We ran r²SCAN+rVV10 on the (10-1) Ba2InN surface (P2_1/m) and found that its work function is 2.54 eV.
We ran DFT (r2SCAN) on the (0001) CTl2Zr2 surface (P-3m1) and found that its work function is 4.30 eV.
When the (101) AuCa surface (Pnma) is calculated with DFT-PBE, the work function is 2.59 eV.
When the (110) surface of CaMgSi (calcium magnesium silicide) (I4/mmm) is calculated with DFT (r2SCAN), the work function is 3.02 eV.
We ran r²SCAN+rVV10 on the (211) Ba2BiPd surface (Fm-3m) and found that its work function is 2.74 eV.
We ran DFT (r2SCAN) on the (110) GaPd2Zr surface (Fm-3m) and found that its work function is 3.95 eV.
When the (001) B2Ir2K surface (I4/mmm) is calculated with r²SCAN+rVV10, the work function is 1.51 eV.
When the (211) AuBe surface (Pm-3m) is calculated with DFT-PBE, the work function is 4.64 eV.
When the (001) surface of BaAl2Sn2 (I4/mmm) is calculated with DFT (r2SCAN), the work function is 1.80 eV.
We ran r²SCAN+rVV10 on the (311) rock-salt ruthenium monohydride surface and found that its work function is 5.61 eV.
We ran DFT (r2SCAN) on the (001) LaTa7W2 surface (P4/nmm) and found that its work function is 2.73 eV.
When the (110) surface of NiB (nickel monoboride) (Cmcm) (non-spin-polarized) is calculated with DFT (r2SCAN), the work function is 4.81 eV.
When the (01-13) surface of RbLa2H2S2 (P-3m1) is calculated with DFT (r2SCAN), the work function is 2.47 eV.
We ran r²SCAN+rVV10 on the (11-20) BaGe2H surface (P3m1) and found that its work function is 3.21 eV.
When the (111) B2Ru2Y surface (Fddd) is calculated with DFT-PBE, the work function is 3.44 eV.
When the (001) surface of RbZrRh5As2 (P4/mmm) is calculated with DFT-PBE, the work function is 1.38 eV.
When the (110) Pt7Si3 surface (Im-3m) is calculated with DFT (r2SCAN), the work function is 5.25 eV.
When the (001) Ge3La2Li2 surface (Cmcm) is calculated with DFT-PBE, the work function is 3.58 eV.
We ran DFT-PBE on the (001) BaP2W2 surface (I4/mmm) and found that its work function is 1.72 eV.
When the (110) Cu2ZnZr surface (Fm-3m) is calculated with r²SCAN+rVV10, the work function is 4.07 eV.
We ran r²SCAN+rVV10 on the (110) La4Sn surface (I4/m) and found that its work function is 3.01 eV.
When the (21-30) surface of Li2Pt (P6/mmm) is calculated with DFT-PBE, the work function is 3.24 eV.
We ran r²SCAN+rVV10 on the (100) surface of CaPt2Ge2 (P4/nmm) and found that its work function is 4.06 eV.
We ran DFT-PBE on the (1-20) Cs4LiO4Si surface (P-1) and found that its work function is 1.82 eV.